Task: estimate the r²SCAN result for orthorhombic Mo2CoPt5 (space group Amm2, orthorhombic).
Answer: average bond length from Pt to its 12 closest atoms 2.761 Å

Task: estimate the HSE06 result for Ga2Se2Te (space group I41md) (remark: without LO-TO splitting).
Answer: top zone-centre optical mode 288 cm-1

Q: What does WC give for tetragonal PtS (-1% strain applied along the [100] axis)?
A: The elastic strain energy is 0.959 meV per atom and the stress along the uniaxial loading direction (positive for tension) is -1.498 GPa.

Task: estimate the PET-MAD-S 1.6 (machine-learned potential) result for K5H4F (space group C2/m).
Answer: shear modulus (VRH average) 13.22 GPa, Hill Young's modulus EH 31.65 GPa, Voigt-Reuss-Hill Poisson ratio ν_VRH 0.197, polycrystalline P-wave velocity 4.544 km/s, transverse elastic wave velocity in the polycrystal 2.792 km/s and Debye temperature derived from elastic moduli 330.5 K

Task: estimate the MACE-MPA-0 (machine-learned potential) result for tetragonal Pb6CdTe7 (space group I4/mmm, tetragonal) (remark: without LO-TO splitting).
Answer: top zone-centre optical mode 127 cm-1

Task: estimate the r²SCAN result for monoclinic Sr2MgAlIn2 (space group Cm, monoclinic) (+0.75% strain applied along the [010] axis).
Answer: longest Sr–X distance (X = first-shell neighbor) 4.303 Å and avg. transverse strain εT -0.190 %

Task: estimate the HSE06 result for tetragonal Sc3WRu4 (space group P4/mmm, tetragonal).
Answer: C33 321.5 GPa, C44 83.74 GPa, Voigt-Reuss-Hill Poisson ratio ν_VRH 0.276, polycrystalline P-wave velocity 5.639 km/s, transverse elastic wave velocity in the polycrystal 3.135 km/s and Debye temperature derived from elastic moduli 413.8 K

Task: estimate the MACE-MPA-0 (machine-learned potential) result for monoclinic Ba2SrCu6Al3 (space group C2/m, monoclinic).
Answer: V/N 22.9 Å^3/atom